{"formula": "Cd4HgZnSe6", "sg": "P3m1, #156", "xc": "B3LYP", "calculated smallest direct gap [eV]": 1.401}
{"formula": "In2Al2BP5", "sg": "Cm, #8", "case": "+2.4% biaxial strain in the (010) plane", "xc": "DFT (PBEsol)", "calculated smallest direct gap [eV]": 0.680}